DFT results

Task: estimate the r2SCAN+rVV10 result for Ce-doped polar orthorhombic Hf0.25Zr0.75O2 (Pca2₁) with Ce on 3.12% of cation sites (relaxed lattice parameters and positions (zero stress), one Zr24Hf7CeO64 SQS, no configurational averaging).
Answer: effective coordination number of oxygen 3.4 and mean interatomic distance from O to its bonded neighbors 2.146 Å

Task: estimate the RPBE-D3//r2SCAN+rVV10 result for CH4 on hydroxylated wurtzite-phase ZnO(0001) carrying 5.6 μ-OH groups per nm² (adsorbed without dissociation, 0.92/nm²) (remark: not checked against measurements; the slab has an unscreened polarization field).
Answer: adsorption energy E_ads (negative = exothermic) -0.27 eV

Q: What does rev-vdW-DF2 give for NH2 adsorbed on Al/Sc-terminated Al3Sc(111) (1.16 nm² surface supercell) (remark: the surface itself rearranges; at best metastable in rev-vdW-DF2)?
A: The Φ(θ = 13.8 nm⁻²) is 2.25 eV and the average Bader charge per adsorbate at a coverage of 13.8 nm⁻² is -0.85 e.

Task: estimate the GGA-PBEsol result for wurtzite AlN alloyed with Y at 33.3% of the cation sites ((0001) layer biaxially strained by +1%, one Al32Y16N48 quasirandom cell, no configurational averaging) (remark: the same calculation in HSE06 missed its lab check).
Answer: theoretical energy gap (counting any defect levels) 2.62 eV

Q: What does ωB97M-V//ωB97X-D3(BJ) give for gaseous ScCl3(SMe2) (name: trichloro(dimethyl sulfide)scandium)?
A: The energy of the optimised cation relative to the vertically ionised molecule is -1.14 eV and the anion energy change on optimisation from the neutral molecule's geometry is -0.62 eV.

Q: What does transition-state theory on r2SCAN+rVV10 give for the reaction HfCp(NMe2)3 → C11H22HfN3* + H* (by C-H scission; HfCp(NMe2)3 = (cyclopentadienyl)tris(dimethylamido)hafnium) at a full inhibitor layer of acetylacetone (enol) (bound by Hacac → C5H7O2* + ½ H2; 2.5 per nm²), less one molecule per cell, on bare Ru(0001) surface (1.57 nm² surface unit cell, gas-phase pressure of 10 Pa) (remark: not checked against measurements; with estimated vibrations)?
A: The lg(A/s⁻¹) for the forward reaction of the adsorbed reactant, T = 250 °C is 8.4 and the log10 of the rate constant from the adsorbed state in s⁻¹ at 250 °C is 4.2.

Task: estimate the GGA-PBEsol result for Al-doped, O-deficient anatase TiO2 (2 Al_Ti + 1 V_O in 8 f.u.) (lowest arrangement found, (101) film at +2% biaxial strain, space group P-1, the ideal anatase cell's axes) (remark: the same calculation in r2SCAN+rVV10 missed its lab check; for one orientation of the dopants; r2SCAN+rVV10 missed a lab check of how strain shifts anatase's soft mode).
Answer: soft-mode frequency along the a axis 531 1/cm, soft-mode frequency ωs in the b direction 63 1/cm, frequency of the soft mode polarized along c 319 1/cm, fractional soft-mode contribution to ε_ion along a 0.11, soft-mode share of the b-axis lattice permittivity 0.26 and Δε_soft/ε_ion along c 0.27

Q: What does DFT-LDA give for P42/nmc tetragonal HfO2 containing 6.25% silicon and 6.25% cerium on the metal sites (relaxed lattice parameters and positions (zero stress), one Hf28Si2Ce2O64 SQS, no configurational averaging) (remark: not checked against measurements; the tetragonal cell is distorted, and is tetragonal only on average)?
A: The minimum pseudocubic lattice parameter is 5.002 Å, the intermediate-length cell edge in the pseudocubic setting is 5.030 Å and the largest pseudocubic lattice parameter is 5.171 Å.